At the optB88-vdW//r2SCAN+rVV10 level, the reaction Ru(tmm)(CO)3 → C7H5O3Ru* + H* (by C-H scission; Ru(tmm)(CO)3 = tricarbonyl(trimethylenemethane)ruthenium) at a full inhibitor layer of 1-hexene (bound by BuCHCH2 → C6H11* + ½ H2; 4.4 per nm²) on bare Ru(0001) surface (in-plane cell area 1.57 nm²) (remark: not checked against measurements; an unconfirmed saddle; the inhibitors move aside, over an unknown barrier) shows a ΔE‡ relative to the separated reactants of 1.60 eV, an activation energy Ea referenced to the adsorbed state of 2.33 eV and an inhibitor-induced shift in transition-state energy (inhibited minus uninhibited surface, each at its best site) of 4.32 eV. According to transition-state theory on optB88-vdW//r2SCAN+rVV10, the reaction Hf(NMe2)4 → C8H23HfN4* + H* (by C-H scission; Hf(NMe2)4 = tetrakis(dimethylamido)hafnium) at a full inhibitor layer of butanethiol (bound by BuSH → C4H9S* + H*; 2.5 per nm²) on TiC(100) (clean surface) (at a gas pressure of 10 Pa, in a 1.21 nm² simulation cell) (remark: not checked against measurements; an unconfirmed saddle; the product can fall back, so it assumes a further step that takes 1 s; with estimated vibrations) has a log10 of the net rate per site in s⁻¹ at 150 °C, for this reaction in the absence of competing ones of -16.5, a log10 of the net rate per site in s⁻¹ at 250 °C, for this reaction in the absence of competing ones of -16.9 and a log10 of the net rate per site in s⁻¹ at 350 °C, for this reaction in the absence of competing ones of -17.2. According to transition-state theory on rev-vdW-DF2//r2SCAN+rVV10, the reaction [C4H9S]* + MoCl5 → Cl* + [C4H9S]MoCl4 at a full inhibitor layer of butanethiol (bound by BuSH → C4H9S* + ½ H2; 7.0 per nm²), less one molecule per cell, on bare Rh(111) surface (at a gas pressure of 10 Pa, in a 0.99 nm² simulation cell) (remark: not checked against measurements; a higher saddle may lie on the way; a lower path may exist; each molecule is taken to wait as the bound ion; from a constrained structure, not a true saddle; its electronic state is in doubt; r2SCAN+rVV10's magnetism here may be an artefact; the adsorbed precursor is ionized, so this holds only at about one per cell; the reference layer relaxed to a lower form; the true top may be higher; with estimated vibrations) has a lg(k/s⁻¹) for the reaction starting from the adsorbed state, 400 °C of -17.2. According to optB88-vdW//r2SCAN+rVV10, the reaction Hf(NMe2)4 → HfC8H24N4(H)* (in which the surface's O-H bond parts, with what it took from the surface in brackets; Hf(NMe2)4 = tetrakis(dimethylamido)hafnium) at a full inhibitor layer of octylphosphonic acid (bound by OctPO3H2 + OH* → PC8H17O3* + H* + H2O; 5.0 per nm²) on amorphous HfO2 surface with an OH density of 6.7 nm⁻² (in-plane cell area 1.19 nm²) (remark: not checked against measurements; from a constrained structure, not a true saddle; one patch of a glass that a learned potential made; the reference layer relaxed to a lower form) has a ΔE‡ relative to the separated reactants of 9.82 eV and an activation energy Ea referenced to the adsorbed state of 10.65 eV.